First-principles data

[hybrid DFT (HSE06)] ordered VCoSi₀.₂₅Ge₀.₇₅ (P-43m), pressure: 4 GPa: volume = 13.0 Å³ per atom
[DFT-PBEsol] AgScGeO₄ (I-4): static dielectric constant = 8.0
[PET-MAD-S 1.6 (machine-learned potential)] TiVC (I-42d): lowest optical phonon at the zone centre (negative if imaginary) = 75.15 cm⁻¹
[MACE-MPA-0 (machine-learned potential)] ordered Cd₀.₂Hg₀.₄Zn₀.₄S (I-4m2): shear modulus (Hill average) = 20.06 GPa, Young's modulus (Hill average) = 53.81 GPa, elastic constant C11 = 90.50 GPa, elastic constant C12 = 27.75 GPa, elastic constant C13 = 49.65 GPa, elastic constant C33 = 74.68 GPa
[HSE12s] Ru₃Ga (Fm-3m): magnetic moment = 0.76 μB per atom
[SevenNet-0 (machine-learned potential)] HfNiBi (F-43m), (110) biaxial strain, ε = +3%: lowest optical phonon at the zone centre (negative if imaginary) = 109.0 cm⁻¹
[DFT (r2SCAN)] ordered Hg₀.₂Zn₀.₈Se₀.₂Te₀.₈ (R3m): calculated smallest direct gap = 0.389 eV
[rev-vdW-DF2] KTlO (R-3m): hole mass (harmonic mean over directions) = 2.741 m_e, elastic constant C11 = 30.59 GPa, elastic constant C12 = 31.65 GPa, elastic constant C13 = 13.59 GPa, elastic constant C33 = 13.28 GPa
[BEEF-vdW] NiAs-type CrTe (remark: without LO-TO splitting): highest zone-center phonon = 191 cm⁻¹
[PET-MAD-S 1.6 (machine-learned potential)] Cu₃VS₃Se (R3m): elastic constant C44 = 32.56 GPa, Poisson's ratio (Hill average) = 0.267, longitudinal speed of sound in a polycrystal = 4.282 km/s, transverse speed of sound in a polycrystal = 2.415 km/s, elastic Debye temperature = 293.5 K
[DFT (r2SCAN)] Ta₃MoCo₂ (Fmm2) (remark: without LO-TO splitting): highest zone-center phonon = 346 cm⁻¹
[MEAM (force field)] Pd₄Ni (I4/mmm), under uniaxial strain of +2% in the [110] direction, other dimensions fixed: energy relative to the unstrained cell = 4.008 meV/atom, uniaxial stress, positive in tension = 4.462 GPa
[rVV10] SnPbSi₂S₆ (P312): bulk modulus = 29 GPa
[DFT-PBEsol] MgTaCo2 (P4/mmm), +0.8% biaxial strain in the (001) plane (remark: without LO-TO splitting): highest zone-center phonon = 318 cm⁻¹
[MACE-MPA-0 (machine-learned potential)] LaAgAu₃In (R3m): volume = 21.6 Å³ per atom
[DFT (r2SCAN)] Rb2PdP2 (Cmcm): mean electronic relative permittivity = 6.306, long-wavelength refractive index (mean over directions) = 2.511